Task: estimate the SevenNet-0 (machine-learned potential) result for SrIr2O6 [P-31m, no. 162] (+5.4% shear strain between [11-20] and [1-100]).
Answer: energy relative to the unstrained cell 2.929 meV/atom and shear stress 1.225 GPa

Task: estimate the MS2 result for AuAlTe2 [I-42d] (remark: doubtful: it includes the strain energy of another functional's geometry).
Answer: formation energy -0.30 eV/atom